Simulation summary

Q: What does DFT-r2SCAN give for LaNi2In (Pmma) (r2SCAN structure, axes b < a < c)?
A: The ballistic conductance per area (across the (111) plane) is 0.440 ×10¹⁵ S/m².

Q: What does LAK give for Ru₃ScC (Pm3̄m) (r2SCAN structure)?
A: The ballistic conductance per area (across the (001) plane) is 0.565 ×10¹⁵ S/m², the ballistic conductance per area (across the (110) plane) is 0.512 ×10¹⁵ S/m² and the ballistic conductance per area (across the (111) plane) is 0.514 ×10¹⁵ S/m².

Task: estimate the DFT-r2SCAN result for BiReO4 (Cmcm) (r2SCAN structure, axes a < c < b).
Answer: ballistic conductance per area (across the (111) plane) 0.438 ×10¹⁵ S/m²

Task: estimate the DFT-HSE06 result for Pt2Mo-type Ni₂V (remark: not checked against measurements; this method has a lower state, which isn't used).
Answer: ballistic conductance per area (across the (001) plane) 0.686 ×10¹⁵ S/m², ballistic conductance per area (across the (100) plane) 1.48 ×10¹⁵ S/m², ballistic conductance per area (across the (010) plane) 1.14 ×10¹⁵ S/m², ballistic conductance per area (across the (110) plane) 1.38 ×10¹⁵ S/m², ballistic conductance per area (across the (101) plane) 1.43 ×10¹⁵ S/m² and ballistic conductance per area (across the (011) plane) 1.07 ×10¹⁵ S/m²

Task: estimate the DFT-r2SCAN result for RuNbP (Pnma) (r2SCAN structure, axes b < a < c).
Answer: ballistic conductance per area (across the (111) plane) 0.199 ×10¹⁵ S/m²

Q: What does DFT-PBEsol give for Pt₈Ti (I4/mmm) (remark: not checked against measurements)?
A: The ballistic conductance per area (across the (001) plane) is 1.06 ×10¹⁵ S/m², the ballistic conductance per area (across the (100) plane) is 0.985 ×10¹⁵ S/m², the ballistic conductance per area (across the (110) plane) is 0.979 ×10¹⁵ S/m², the ballistic conductance per area (across the (101) plane) is 1.06 ×10¹⁵ S/m², the ballistic conductance per area (across the (111) plane) is 1.05 ×10¹⁵ S/m² and the ballistic conductance per area (mean over all planes) is 1.02 ×10¹⁵ S/m².

Task: estimate the DFT-HSE06 result for PdTl2 (I4/mcm) (r2SCAN structure).
Answer: ballistic conductance per area (across the (001) plane) 0.467 ×10¹⁵ S/m², ballistic conductance per area (across the (100) plane) 0.532 ×10¹⁵ S/m², ballistic conductance per area (across the (110) plane) 0.515 ×10¹⁵ S/m², ballistic conductance per area (across the (101) plane) 0.484 ×10¹⁵ S/m² and ballistic conductance per area (across the (111) plane) 0.510 ×10¹⁵ S/m²

Task: estimate the DFT-PBEsol result for Cs5Cd2Tl11 (Amm2) (r2SCAN structure, axes a < c < b).
Answer: ballistic conductance per area (across the (111) plane) 0.196 ×10¹⁵ S/m²

Q: What does DFT-r2SCAN give for HgCd2 (I4/mmm) (r2SCAN structure)?
A: The ballistic conductance per area (across the (001) plane) is 0.675 ×10¹⁵ S/m², the ballistic conductance per area (across the (100) plane) is 0.660 ×10¹⁵ S/m², the ballistic conductance per area (across the (110) plane) is 0.671 ×10¹⁵ S/m², the ballistic conductance per area (across the (101) plane) is 0.687 ×10¹⁵ S/m² and the ballistic conductance per area (across the (111) plane) is 0.688 ×10¹⁵ S/m².

Q: What does DFT-PBEsol give for Sr5Al9 (R-3m) (r2SCAN structure)?
A: The ballistic conductance per area (across the (0001) plane) is 0.158 ×10¹⁵ S/m², the ballistic conductance per area (across the (10-10) plane) is 0.366 ×10¹⁵ S/m², the ballistic conductance per area (across the (11-20) plane) is 0.371 ×10¹⁵ S/m² and the ballistic conductance per area (across the (10-11) plane) is 0.364 ×10¹⁵ S/m².

Task: estimate the DFT-r2SCAN result for Lu3Ir (Pnma) (r2SCAN structure, axes c < a < b).
Answer: ballistic conductance per area (across the (001) plane) 0.281 ×10¹⁵ S/m², ballistic conductance per area (across the (100) plane) 0.259 ×10¹⁵ S/m², ballistic conductance per area (across the (010) plane) 0.277 ×10¹⁵ S/m², ballistic conductance per area (across the (110) plane) 0.268 ×10¹⁵ S/m², ballistic conductance per area (across the (101) plane) 0.266 ×10¹⁵ S/m² and ballistic conductance per area (across the (011) plane) 0.282 ×10¹⁵ S/m²

Q: What does DFT-r2SCAN give for HfRe2 (P63/mmc) (r2SCAN structure)?
A: The ballistic conductance per area (across the (0001) plane) is 0.637 ×10¹⁵ S/m², the ballistic conductance per area (across the (10-10) plane) is 0.576 ×10¹⁵ S/m², the ballistic conductance per area (across the (11-20) plane) is 0.586 ×10¹⁵ S/m² and the ballistic conductance per area (across the (10-11) plane) is 0.616 ×10¹⁵ S/m².

Q: What does LAK give for delta-TaN (Fm3̄m) (r2SCAN structure) (remark: the lattice has imaginary phonons at 295 K in one or more functionals)?
A: The ballistic conductance per area (across the (001) plane) is 1.48 ×10¹⁵ S/m², the ballistic conductance per area (across the (110) plane) is 1.64 ×10¹⁵ S/m² and the ballistic conductance per area (across the (111) plane) is 1.68 ×10¹⁵ S/m².

Task: estimate the r2SCAN + SOC result for PdLi (P6̄m2) (r2SCAN structure).
Answer: ballistic conductance per area (across the (0001) plane) 0.254 ×10¹⁵ S/m², ballistic conductance per area (across the (10-10) plane) 0.720 ×10¹⁵ S/m², ballistic conductance per area (across the (11-20) plane) 0.765 ×10¹⁵ S/m² and ballistic conductance per area (across the (10-11) plane) 0.647 ×10¹⁵ S/m²

Task: estimate the TASK result for CrB-type MoB (remark: not checked against measurements).
Answer: ballistic conductance per area (across the (111) plane) 1.04 ×10¹⁵ S/m² and ballistic conductance per area (mean over all planes) 1.03 ×10¹⁵ S/m²

Task: estimate the TASK result for CrB-type ScSi (remark: not checked against measurements).
Answer: ballistic conductance per area (across the (111) plane) 0.599 ×10¹⁵ S/m² and ballistic conductance per area (mean over all planes) 0.491 ×10¹⁵ S/m²

Q: What does DFT-r2SCAN give for Pb₅Sc₆ (Ibam) (r2SCAN structure, axes c < a < b)?
A: The ballistic conductance per area (across the (001) plane) is 0.168 ×10¹⁵ S/m², the ballistic conductance per area (across the (100) plane) is 0.172 ×10¹⁵ S/m², the ballistic conductance per area (across the (010) plane) is 0.165 ×10¹⁵ S/m², the ballistic conductance per area (across the (110) plane) is 0.177 ×10¹⁵ S/m², the ballistic conductance per area (across the (101) plane) is 0.174 ×10¹⁵ S/m² and the ballistic conductance per area (across the (011) plane) is 0.174 ×10¹⁵ S/m².

Q: What does DFT-r2SCAN give for Os₅Sc₂B₄ (Pbam) (r2SCAN structure, axes c < a < b)?
A: The ballistic conductance per area (across the (001) plane) is 0.139 ×10¹⁵ S/m², the ballistic conductance per area (across the (100) plane) is 0.0983 ×10¹⁵ S/m², the ballistic conductance per area (across the (010) plane) is 0.167 ×10¹⁵ S/m², the ballistic conductance per area (across the (110) plane) is 0.133 ×10¹⁵ S/m², the ballistic conductance per area (across the (101) plane) is 0.135 ×10¹⁵ S/m² and the ballistic conductance per area (across the (011) plane) is 0.144 ×10¹⁵ S/m².

Task: estimate the DFT-r2SCAN result for PtYP (P6̄m2) (r2SCAN structure).
Answer: ballistic conductance per area (across the (0001) plane) 0.402 ×10¹⁵ S/m², ballistic conductance per area (across the (10-10) plane) 0.389 ×10¹⁵ S/m², ballistic conductance per area (across the (11-20) plane) 0.386 ×10¹⁵ S/m² and ballistic conductance per area (across the (10-11) plane) 0.444 ×10¹⁵ S/m²

Q: What does r2SCAN + SOC give for cubic Laves phase Be₂Cu (remark: not checked against measurements)?
A: The ballistic conductance per area (across the (001) plane) is 0.572 ×10¹⁵ S/m², the ballistic conductance per area (across the (110) plane) is 0.560 ×10¹⁵ S/m², the ballistic conductance per area (across the (111) plane) is 0.551 ×10¹⁵ S/m² and the ballistic conductance per area (mean over all planes) is 0.563 ×10¹⁵ S/m².

Task: estimate the r2SCAN + SOC result for famatinite Cu3SbS4 (I-42m) (r2SCAN structure) (remark: it has a gap, or nearly one, in some functional, so may be no metal).
Answer: ballistic conductance per area (across the (001) plane) 0.0510 ×10¹⁵ S/m², ballistic conductance per area (across the (100) plane) 0.0586 ×10¹⁵ S/m², ballistic conductance per area (across the (110) plane) 0.0602 ×10¹⁵ S/m², ballistic conductance per area (across the (101) plane) 0.0580 ×10¹⁵ S/m² and ballistic conductance per area (across the (111) plane) 0.0594 ×10¹⁵ S/m²

Task: estimate the DFT-PBEsol result for Ag₄Sc (I4/m) (r2SCAN structure).
Answer: ballistic conductance per area (across the (001) plane) 0.446 ×10¹⁵ S/m², ballistic conductance per area (across the (100) plane) 0.430 ×10¹⁵ S/m², ballistic conductance per area (across the (110) plane) 0.454 ×10¹⁵ S/m², ballistic conductance per area (across the (101) plane) 0.471 ×10¹⁵ S/m² and ballistic conductance per area (across the (111) plane) 0.484 ×10¹⁵ S/m²

Task: estimate the r2SCAN + SOC result for Fe2P-type Pd₂Si (r2SCAN structure).
Answer: ballistic conductance per area (across the (0001) plane) 0.479 ×10¹⁵ S/m², ballistic conductance per area (across the (10-10) plane) 0.355 ×10¹⁵ S/m², ballistic conductance per area (across the (11-20) plane) 0.363 ×10¹⁵ S/m² and ballistic conductance per area (across the (10-11) plane) 0.441 ×10¹⁵ S/m²

Task: estimate the r2SCAN + SOC result for Sn₄Cu₄Y₃ (Immm) (r2SCAN structure, axes a < b < c).
Answer: ballistic conductance per area (across the (001) plane) 0.171 ×10¹⁵ S/m², ballistic conductance per area (across the (100) plane) 0.263 ×10¹⁵ S/m², ballistic conductance per area (across the (010) plane) 0.197 ×10¹⁵ S/m², ballistic conductance per area (across the (110) plane) 0.262 ×10¹⁵ S/m², ballistic conductance per area (across the (101) plane) 0.260 ×10¹⁵ S/m² and ballistic conductance per area (across the (011) plane) 0.200 ×10¹⁵ S/m²